Calculated properties

Ir thermal ALD on Ir(111) with Ir(acac)(CO)$_{2}$ as the precursor and Si$_{2}$H$_{6}$ as the co-reactant, doses: 10 Pa for 2 s then 100 Pa for 10 s, with 5 s purges, acac: acetylacetonate / a mean-field microkinetic model on RPBE//rev-vdW-DF2 (worse than guessing on published processes) (remark: this model missed its lab check; the model has no sink for the precursor's carbon, so any that stays limits growth; no growth of Ir, with solid Ir4Si5 favoured; that may be false, as this functional puts deposition too far uphill) / net Ir growth per cycle (400 °C): 0.00 atoms/nm²